## the intermediate in the aqueous cleavage of the Si-O bond of Si(OH)3-OSi(OSiH3)3 (a cluster model of SiO2) by F⁻, 3 further explicit waters, etchant at 1 mol/L, associative path; at this point: adduct
B3LYP-D4/C-PCM results
length of the Si–O bond to the leaving group: 1.733 Å
new Si–F bond length: 1.756 Å
angle between the newly formed bond and the leaving-group bond: 179 °

## second transition state in the aqueous cleavage of the Si-O bond of Si(OSiH3)2(SiH3)-OSiH3 (a cluster model of silicon's native oxide) by HF with H3O⁺, 3 further explicit waters, etchant at 1 mol/L, its parts already together, associative path; at this point: Si-O breaks
B3LYP-D4/C-PCM results
length of the Si–O bond to the leaving group: 2.242 Å
magnitude of the imaginary wavenumber: 63 cm^-1

## gas-phase reaction Si(CH3)3(OCH3) + cyclo[OSiH2OSiH2] → Si(CH3)3(OSiH2OSiH2OCH3), second reactant: a molecular model of a siloxane ring of two Si; surface modeled: silica
ωB97X-D3(BJ) results
Si···O distance for the cleaved bond in the product: 3.74 Å
Mayer bond order of the broken Si-O bond in the product: 0.00
Si-O distance (shorter new bond in the product): 1.64 Å
Si-O Mayer bond order (shorter new bond in the product): 1.16
Si-O distance (longer new bond in the product): 1.66 Å
Si-O Mayer bond order (longer new bond in the product): 1.02

## fourth transition state in the aqueous cleavage of the Si-O bond of SiF3-OAs(OH)2 (a cluster model of arsenic-doped oxide) by OH⁻, 3 further explicit waters, etchant at 1 mol/L, associative path; at this point: H transfer
B3LYP-D4/C-PCM results
length of the Si–O bond to the leaving group: 1.915 Å
magnitude of the imaginary wavenumber: 690 cm^-1

## first transition state in the aqueous cleavage of the Si-O bond of Si(OH)2-O in the ring Si(OH)2O(Si(OH)2O)3 (a cluster model of SiO2) by water, 3 further explicit waters, in pure water, associative path; at this point: Si-O forms
B3LYP-D4/C-PCM results
length of the Si–O bond to the leaving group: 1.683 Å
magnitude of the imaginary wavenumber: 135 cm^-1
length of the forming Si–O bond: 2.304 Å
entering group–reaction centre–leaving group angle: 176 °

## the gas-phase reaction SiCl(CH3)3 + Si(OH)2(OSiH3)2 → Si(CH3)3(OSi(OH)(OSiH3)2) + HCl, second reactant: a molecular model of a geminal silanol; surface modeled: silica
ωB97X-D3(BJ) results
r_Si–O (new bond in product 1): 1.67 Å
first-product Mayer bond order for the newly created Si–O bond: 1.02
Hirshfeld charge q(Si) at the first product's reaction site: 0.46 e
newly formed H–Cl bond distance in product 2: 1.28 Å
H–Cl Mayer bond order in the second product (new bond): 0.99

## the first transition state in the aqueous cleavage of the Si-O bond of Si(OSiH3)3-OH (a cluster model of SiO2) by OH⁻, 3 further explicit waters, etchant at 1 mol/L, associative path; at this point: Si-O forms and 2 H transfers
B3LYP-D4/C-PCM results
length of the Si–O bond to the leaving group: 1.640 Å
magnitude of the imaginary wavenumber: 202 cm^-1
length of the forming Si–O bond: 2.122 Å
entering group–reaction centre–leaving group angle: 86 °

## second intermediate in the aqueous cleavage of the Si-O bond of Si(OSiH3)(OH)2-OSiH3 (a cluster model of SiO2) by H3PO4 with H3O⁺, 3 further explicit waters, etchant at 1 mol/L, its parts already together, associative path; at this point: adduct
B3LYP-D4/C-PCM results
length of the Si–O bond to the leaving group: 1.893 Å

## second transition state in the aqueous cleavage of the Si-O bond of SiF2-O in the ring SiF2O(SiH2O)4 (a cluster model of SiO2) by F⁻, 3 further explicit waters, etchant at 1 mol/L, associative path; at this point: Si-O forms
B3LYP-D4/C-PCM results
length of the Si–O bond to the leaving group: 1.663 Å
magnitude of the imaginary wavenumber: 83 cm^-1
length of the forming Si–O bond: 2.900 Å
entering group–reaction centre–leaving group angle: 177 °

## fourth transition state in the aqueous cleavage of the Si-O bond of SiF3-OSi(OH)3 (a cluster model of SiO2) by H2PO4⁻, 3 further explicit waters, etchant at 1 mol/L, associative path; at this point: H transfer
B3LYP-D4/C-PCM results
length of the Si–O bond to the leaving group: 1.861 Å
magnitude of the imaginary wavenumber: 503 cm^-1

## the second transition state in the aqueous cleavage of the Si-O bond of Si(OH)3-OSi(OH)3 (a cluster model of SiO2) by water (helped by H2SO4), 3 further explicit waters, etchant at 1 mol/L, its parts already together, associative path; at this point: H transfer
B3LYP-D4/C-PCM results
length of the Si–O bond to the leaving group: 1.835 Å
magnitude of the imaginary wavenumber: 626 cm^-1

## intermediate in the aqueous cleavage of the Si-O bond of SiF2-O in the ring SiF2O(SiH2O)2 (a cluster model of strained SiO2) by OH⁻, 3 further explicit waters, etchant at 1 mol/L, associative path; at this point: adduct
B3LYP-D4/C-PCM results
length of the Si–O bond to the leaving group: 1.732 Å

## intermediate in the aqueous cleavage of the Si-O bond of Si(OH)3-OB(OH)2 (a cluster model of borosilicate glass) by HF with H3O⁺, 3 further explicit waters, etchant at 1 mol/L, its parts already together, associative path; at this point: adduct
B3LYP-D4/C-PCM results
length of the Si–O bond to the leaving group: 1.636 Å
new Si–F bond length: 1.708 Å
angle between the newly formed bond and the leaving-group bond: 93 °

## the second transition state in the aqueous cleavage of the Si-O bond of Si(OH)2F-OSi(OH)3 (a cluster model of SiO2) by HO2⁻ (keeping its O-O bond), 3 further explicit waters, etchant at 1 mol/L, associative path; at this point: Si-O breaks
B3LYP-D4/C-PCM results
length of the Si–O bond to the leaving group: 2.350 Å
magnitude of the imaginary wavenumber: 107 cm^-1

## second intermediate in the aqueous cleavage of the Si-O bond of SiF3-OSi(CH3)3 (a cluster model of a silylated oxide or low-k film) by water, 3 further explicit waters, in pure water, associative path; at this point: adduct
B3LYP-D4/C-PCM results
length of the Si–O bond to the leaving group: 1.653 Å

## second intermediate in the aqueous cleavage of the Si-O bond of Si(OSiH3)3-OH (a cluster model of SiO2) by two HF, 3 further explicit waters, etchant at 1 mol/L, its parts already together, associative path; at this point: adduct
B3LYP-D4/C-PCM results
length of the Si–O bond to the leaving group: 1.863 Å
new Si–F bond length: 1.724 Å
angle between the newly formed bond and the leaving-group bond: 178 °

## intermediate in the aqueous cleavage of the Si-O bond of Si(OPO(OH)2)(OSiH3)2-OSiH3 (a cluster model of SiO2) by F⁻, 3 further explicit waters, etchant at 1 mol/L, associative path; at this point: adduct
B3LYP-D4/C-PCM results
length of the Si–O bond to the leaving group: 1.677 Å
new Si–F bond length: 1.766 Å
angle between the newly formed bond and the leaving-group bond: 89 °

## fifth transition state in the aqueous cleavage of the Si-O bond of SiF3-OGe(OH)3 (a cluster model of SiGe's oxide) by H3PO4, 3 further explicit waters, etchant at 1 mol/L, associative path; at this point: Si-O breaks
B3LYP-D4/C-PCM results
length of the Si–O bond to the leaving group: 3.095 Å
magnitude of the imaginary wavenumber: 33 cm^-1

## the second transition state in the aqueous cleavage of the Si-O bond of Si(OH)3-OSiH3 (a cluster model of SiO2) by water (helped by HF), 3 further explicit waters, etchant at 1 mol/L, associative path; at this point: H transfer
B3LYP-D4/C-PCM results
length of the Si–O bond to the leaving group: 1.664 Å
magnitude of the imaginary wavenumber: 353 cm^-1

## second intermediate in the aqueous cleavage of the Si-O bond of Si(OSiH3)2(OCH3)-OSiH3 (a cluster model of SiO2) by acid hydrolysis with H3O⁺, 3 further explicit waters, etchant at 1 mol/L, associative path; at this point: adduct
B3LYP-D4/C-PCM results
length of the Si–O bond to the leaving group: 1.941 Å

## gas-phase reaction Si(CH3)3(OCH3) + SiH(OSiH3)3 → SiH(CH3)3 + Si(OCH3)(OSiH3)3, second reactant: a molecular model of a hydride; surface modeled: silica
ωB97X-D3(BJ) results
length of the first reactant's silicon–oxygen bond undergoing reaction: 1.66 Å
Mayer bond index for the Si-O bond that reacts in the first reactant: 1.12
Si Hirshfeld charge (first reactant): 0.43 e
separation between the Si and H atoms of the second reactant's reacting bond: 1.47 Å
Mayer bond order of the reacting Si-H bond in the second reactant: 0.97
reaction-site Si charge in the second reactant from Hirshfeld population analysis: 0.56 e

## third intermediate in the aqueous cleavage of the Si-O bond of SiF3-OSi(OH)2F (a cluster model of SiO2) by water, 3 further explicit waters, in pure water, associative path; at this point: adduct
B3LYP-D4/C-PCM results
length of the Si–O bond to the leaving group: 1.957 Å

## second intermediate in the aqueous cleavage of the Si-O bond of Si(OSiH3)(OH)2-OSiH3 (a cluster model of SiO2) by water (helped by NH4⁺), 3 further explicit waters, etchant at 1 mol/L, associative path; at this point: adduct
B3LYP-D4/C-PCM results
length of the Si–O bond to the leaving group: 1.816 Å

## gas-phase transition state leading from CH3CH2OH and cyclic OSiH2OSiH2OSiH2OSiH2 to CH3CH2OSiH2OSiH2OSiH2OSiH2OH, singlet path; second reactant: a molecular model of a siloxane ring of four Si; surface modeled: silica
ωB97X-D3(BJ) results
length of the forming Si–O bond: 1.80 Å
Mayer bond order (MBO) of the Si–O bond being formed: 0.76

## the third transition state in the aqueous cleavage of the Si-O bond of Si(OH)2-O in the ring Si(OH)2O(SiH2O)4 (a cluster model of SiO2) by water (helped by H3PO4), 3 further explicit waters, etchant at 1 mol/L, associative path; at this point: Si-O breaks and H transfer
B3LYP-D4/C-PCM results
length of the Si–O bond to the leaving group: 1.969 Å
magnitude of the imaginary wavenumber: 498 cm^-1

## product complex of the gas-phase reaction Hf(CH3O)(MeCp)2(CH3) + Si(NH2)4 → Hf(MeCp)2(CH3)(NH2) + Si(NH2)3(OCH3), singlet; second reactant: a molecular model of an amino group; surface modeled: silicon nitride
ωB97X-D3(BJ) results
distance between the Si and O atoms that become bonded in the reaction: 1.65 Å
Mayer bond order of the new Si–O bond made by the reaction: 1.10

## gaseous Si(OMe)3(SMe)
PBE0-D3(BJ) results
d_Si-O (central atom-ligand bond): 1.629 Å
d_Si-S (central atom-ligand bond): 2.113 Å
IAO net atomic charge on the central silicon atom: 1.59 e
q_Bader(Si), central atom: 3.15 e

## the second transition state in the aqueous cleavage of the Si-O bond of SiF3-OSi(OH)3 (a cluster model of SiO2) by F⁻, 3 further explicit waters, etchant at 1 mol/L, associative path; at this point: Si-O forms
B3LYP-D4/C-PCM results
length of the Si–O bond to the leaving group: 1.666 Å
magnitude of the imaginary wavenumber: 73 cm^-1
length of the forming Si–O bond: 2.820 Å
entering group–reaction centre–leaving group angle: 78 °

## the second transition state in the aqueous cleavage of the Si-O bond of Si(OH)2-O in the ring Si(OH)2O(SiH2O) (a cluster model of strained SiO2) by HF with H3O⁺, 3 further explicit waters, etchant at 1 mol/L, its parts already together, associative path; at this point: Si-O breaks and H transfer
B3LYP-D4/C-PCM results
length of the Si–O bond to the leaving group: 1.926 Å
magnitude of the imaginary wavenumber: 372 cm^-1

## second intermediate in the aqueous cleavage of the Si-O bond of SiF3-OPO(OH)2 (a cluster model of phosphosilicate glass) by acid hydrolysis with H3O⁺, 3 further explicit waters, etchant at 1 mol/L, associative path; at this point: adduct
B3LYP-D4/C-PCM results
length of the Si–O bond to the leaving group: 1.803 Å

## first intermediate in the aqueous cleavage of the Si-O bond of SiH-O at a corner of the cage Si4O6, whose other corners bear H (a cluster model of hydrogen silsesquioxane) by OH⁻, 3 further explicit waters, etchant at 1 mol/L, associative path; at this point: adduct
B3LYP-D4/C-PCM results
length of the Si–O bond to the leaving group: 1.780 Å

## pre-reaction complex for MoO2Br2 + Si(OCH3)(OSiH3)3 → MoO(OSi(OSiH3)3)(CH3O)Br2 in the gas phase, singlet; second reactant: a molecular model of a methoxy group; surface modeled: silica
ωB97X-D3(BJ) results
interatomic distance R(Si-O) for the bond cleaved during the reaction: 1.67 Å
Mayer bond order (MBO) of the Si–O bond cleaved during the reaction: 0.96
distance between the Mo and O atoms that become bonded in the reaction: 2.43 Å
Mayer bond order of the new Mo–O bond made by the reaction: 0.17
distance between the Si and O atoms that become bonded in the reaction: 2.94 Å
Mayer bond order of the new Si–O bond made by the reaction: 0.02